Relaxed structures from a DFT study of these cases:
- bis(dimethylamino)dimethylsilane adsorbed on amorphous Al2O3 with 7.2 OH per nm²
- the reaction O-H* + SiMe2(NMe2)2 → O-SiMe2(NMe2)* + HNMe2 (SiMe2(NMe2)2 = bis(dimethylamino)dimethylsilane) on amorphous Al2O3 with 7.2 OH per nm²
- the reaction SiMe2(NMe2)2 → SiMe2(NMe2)* + NMe2* (with one of the surface's OH pulled off it and onto the Si in the product's settled form, so that the unit has no bond to the surface; SiMe2(NMe2)2 = bis(dimethylamino)dimethylsilane) on amorphous Al2O3 with 7.2 OH per nm²

They can include metastable forms and reference structures, such as a clean host or a free molecule. Learned potentials proposed many of the starting structures, and made any amorphous part.

A slab (Al36C6H32N2O61Si), relaxed in r2SCAN+rVV10 with the first 52 atoms held:
138
Lattice="10.3634 0 0 -0.0736 10.699 0 0 0 32.5" pbc="T T F"
H 0.559 4.656 6
H 9.607 0.713 6.199
H 5.632 10.403 6.731
O 0.467 5.129 6.829
O 9.748 10.666 6.761
H 9.216 6.821 7.071
O 5.081 10.394 7.52
H 5.85 3.325 7.611
H 1.074 0.032 7.696
O 8.667 6.339 7.703
O 9.895 2.857 7.856
O 7.309 9.059 7.923
O 7.394 1.112 8.008
O 5.21 2.731 8.013
O 2.407 3.369 8.13
Al 9.449 4.684 8.081
Al 1.776 5.05 8.104
O 2.843 6.349 8.106
Al 8.641 10.293 8.097
O 1.708 0.529 8.281
Al 1.059 2.227 8.485
Al 5.694 1.061 8.626
O 7.882 4.029 8.639
O 9.609 8.793 8.656
Al 8.473 2.212 8.85
Al 5.698 9.097 8.78
Al 8.071 7.672 8.858
O 3.776 9.044 9.201
Al 3.864 3.176 9.336
O 0.419 4.942 9.326
O 9.387 0.712 9.424
Al 3.141 7.388 9.432
O 4.031 1.361 9.509
O 6.329 7.542 9.528
Al 2.936 10.63 9.5
O 5.972 10.427 9.972
Al 6.879 4.149 10.114
O 0.801 2.328 10.245
O 5.134 4.168 10.174
Al 10.305 8.272 10.16
O 1.593 7.613 10.329
O 9.011 7.104 10.36
O 7.605 2.534 10.503
O 2.728 4.054 10.619
Al 0.226 0.58 10.739
O 4.096 6.629 10.674
Al 0.954 4.024 10.781
O 1.936 10.629 10.955
O 7.274 5.504 11.122
Al 5.875 6.843 11.183
O 9.971 9.604 11.252
Al 4.009 4.947 11.604
Al 5.906 10.108 11.64
Al 8.873 5.947 11.735
O 10.06 4.571 11.97
Al 8.018 1.822 12.086
Al 1.994 7.27 12.087
O 9.747 1.337 12.186
O 6.394 8.431 12.195
O 4.387 10.517 12.472
O 6.891 0.559 12.564
O 2.464 5.642 12.557
O 5.241 5.964 12.608
O 0.295 7.461 12.718
Al 2.552 10.392 12.695
O 4.503 3.57 12.761
Al 10.079 9.148 12.904
O 2.767 8.52 13.068
O 7.634 3.118 13.188
O 2.286 1.446 13.277
O 0.884 10.228 13.537
O 8.632 5.975 13.571
Al 0.397 1.217 13.675
Al 3.478 2.586 13.807
Al 6.007 3.313 13.77
Al 9.676 4.416 13.833
Al 7.071 8.467 13.887
Al 5.305 0.232 14.013
O 8.825 8.653 14.011
Al 2.28 5.336 14.297
Al 5.16 6.1 14.307
O 0.288 2.918 14.357
O 5.041 1.902 14.476
Al 10.005 7.081 14.508
O 0.575 5.533 14.571
H 1.248 3.249 14.661
O 6.544 9.959 14.736
O 9.352 0.918 14.819
O 2.601 3.713 14.801
O 3.52 6.51 14.845
O 6.505 7.111 14.832
O 6.02 4.667 14.909
Al 2.925 8.307 14.915
O 3.747 10.093 14.864
Al 7.592 5.592 15.304
O 1.094 8.054 15.293
O 8.689 4.15 15.356
Al 7.978 10.685 15.566
Al 9.144 2.481 15.769
H 3.782 10.238 15.821
O 8.97 6.864 16.027
O 7.517 1.616 16.19
H 0.937 8.245 16.24
O 3.506 8.417 16.613
H 8.664 8.805 16.659
H 0.944 10.59 16.758
O 8.374 9.689 16.886
H 6.996 1.77 16.977
H 3.661 7.561 17.012
H 0.322 4.826 17.211
O 9.945 2.389 17.29
H 5.207 5.876 17.329
H 6.161 7.372 17.265
H 0.474 2.697 17.433
N 7.282 5.562 17.365
H 6.285 3.725 17.548
Si 8.864 6.412 17.616
C 6.099 6.382 17.714
H 2.182 8.861 17.747
C 0.982 10.476 17.845
H 8.044 3.657 17.896
C 7.133 4.245 18.005
C -0.033 5.388 18.073
H 0.072 0.058 18.216
H 1.798 0.489 18.249
N 1.288 9.092 18.187
H 0.742 6.104 18.37
H 6 6.481 18.799
H 7.71 8.287 18.827
H 10.161 4.702 18.903
C 8.612 7.69 18.924
H 9.459 8.372 18.917
H 6.926 4.363 19.075
C 1.455 8.932 19.625
H 8.601 7.16 19.883
H 1.676 7.891 19.869
H 2.264 9.562 20.029
H 0.537 9.212 20.149
